{"formula": "amorphous In-Zn-O with In:Zn = 1:1", "case": "O atom (bonded to 2 In and 1 Zn; 3.28 Å from the defect) at an O vacancy holding two H (charge +2; as one H on metal and a hydroxyl; the missing O was bonded to 3 In and 1 Zn; nearest metals Zn at 1.9 Å, In at 2.2 Å, In at 2.2 Å, In at 2.7 Å and Zn at 3.3 Å)", "xc": "LAK on r²SCAN geometries", "remark": "such values missed their lab check; a learned potential made the glass; the structure isn't a minimum in HSE06", "¹⁷O QCC (C_Q) [MHz]": 3.97}
{"formula": "beta-trisilicon tetranitride", "sg": "No. 176", "case": "Zn replacing Si, charge 0, spin 1, about Cs symmetry, nucleus: N with 2 Si at 1.66 to 1.67 Å and 1 Zn at 1.89 Å, 3.17 Å from the atom with the most spin, mean of 2 alike", "xc": "r²SCAN on HSE06 geometries", "¹⁴N quadrupole coupling constant e²qQ/h [MHz]": -1.38, "net unpaired spin inside the atomic Voronoi polyhedron [electrons]": 0.068}
{"formula": "columbium (Nb)", "sg": "No. 229", "case": "substitutional Al atom", "xc": "DFT (PBEsol)", "remark": "this method makes the host too soft in shear; this method missed its lab check", "slope of the defect formation energy versus biaxial strain in the (110) plane (tensile positive) [meV/%]": 12, "strain coefficient of the formation energy for uniaxial stress along [100], tension positive [meV/%]": 8}
{"formula": "the gas-phase ion-pair formation e⁻ + SiCl2(py) → SiCl(py)⁺ + Cl⁻ + e⁻", "case": "py: pyridine", "xc": "PBE0-D3(BJ)//ωB97X-D3(BJ)", "remark": "not checked against measurements", "thermochemical threshold at 0 K [eV]": 6.50}